{"compound": "tetragonal Sr-Mg-Sn compound SrMg2Sn2(100) surface", "space_group": "P4/nmm, #129", "system": "7.1 Å thick film", "method": "DFT-PBEsol", "IP [eV]": 3.0}
{"compound": "trigonal Sn3Bi12S19Cl2", "space_group": "P31m, #157", "system": "widely separated impurity pair", "method": "rVV10", "remark": "doubtful", "pair interaction energy E_int (negative values indicate attraction) [eV]": 0.243}
{"compound": "monoclinic Mg2Hg3Zn2Te7 (magnesium mercury zinc telluride)", "space_group": "Cm, #8", "method": "r2SCAN+D3(BJ)-ATM+SOC", "formation energy from the elements [eV atom⁻¹]": -0.5}
{"compound": "tetragonal Sc-Hf-Zn compound ScHfZn2", "space_group": "P4/mmm, #123", "system": "point defect Sc_Zn^{0}, 32-atom supercell", "method": "DFT-r2SCAN", "average outward displacement of the defect's nearest neighbors [Å]": 0.099, "largest displacement of a host atom [Å]": 0.143}
{"compound": "orthorhombic K2PtSb2 (potassium platinum antimonide)", "space_group": "Cmcm, #63", "system": "(100) slab, 13.8 Å thick film", "method": "HISS", "remark": "doubtful: the cells may differ in a second way, such as a distortion that only some of them made, so their differences needn't come from the stated change", "computed band gap E_g [eV]": 1.4}
{"compound": "tetragonal Sc-Ti-Ir compound ScTi4Ir5(110) surface", "space_group": "P4/mmm, #123", "system": "8.3 Å thick film", "method": "DFT-HSE06", "computed band gap E_g [eV]": 0.0}
{"compound": "Ta4FeRh", "space_group": "P4/mcc", "method": "DFT-r2SCAN", "cell volume per atom [Å3/atom]": 16}
{"compound": "cubic Hf-Co-Ni-In compound HfCoNiIn(110) surface", "space_group": "F-43m, #216", "system": "4.4 Å thick film", "method": "DFT-PBEsol", "surface energy per unit area [J m-2]": 1.7}
{"compound": "orthorhombic Ti2MoGe6 (titanium molybdenum germanide)", "space_group": "C222, #21", "system": "(001) slab, 6.7 Å thick film", "method": "rMS-RPBEl", "density of states within about 0.2 eV of the Fermi energy [states/eV per atom]": 0.870}
{"compound": "tetragonal Ti-Ta-Mn compound Ti2TaMn", "space_group": "P4/mmm, #123", "system": "point defect Zr_Ti, site fraction 1/16", "method": "DFT-r2SCAN", "unit cell dimension a [Å]": 3.000, "unit-cell parameter c [Å]": 6.898, "average bond length at the dopant site (13 nearest neighbors) [Å]": 2.882, "atomic volume change ΔΩ/Ω_0 [%]": 1.168}
{"compound": "trigonal Ti-Al compound TiAl", "space_group": "P3m1, #156", "system": "point defect Al_Ti^{0} (site 5 of 5), 40-atom supercell", "method": "HSEsol", "density of states within about 0.4 eV of the Fermi energy [states/eV per atom]": 0.619}
{"compound": "monoclinic BaSe3 (barium selenide)", "space_group": "Pc, #7", "system": "point defect Bi_Se (site 3 of 3), site fraction 1/24", "method": "DFT-HSE06", "remark": "doubtful: it includes the strain energy of another functional's geometry", "substitutional energy [eV]": 1.3}